When Tl substituting for Ge or Si at the Si$_{0.75}$Ge$_{0.25}$/Si(001) heterointerface (1.69×10¹⁴ cm⁻²) is calculated with HSE06 (remark: the alloy is an ordered stand-in), the E$_{seg}$ (from bulk Si) is -0.18 eV, the segregation energy E$_{seg}$ from the Si$_{0.75}$Ge$_{0.25}$ interior is 0.04 eV and the partitioning energy (bulk Si$_{0.75}$Ge$_{0.25}$ minus bulk Si) is -0.22 eV.

We ran HSE06 on molybdenum impurity on the Ti site at the C49 TiSi$_2$(010)/Si(001) interface (1.69×10¹⁴ cm⁻²) (remark: the contact is strongly strained; an idealized interface; the same calculation in r2SCAN failed its lab check) and found that its segregation energy referenced to the C49-TiSi$_2$ interior (negative favours the interface) is -0.88 eV.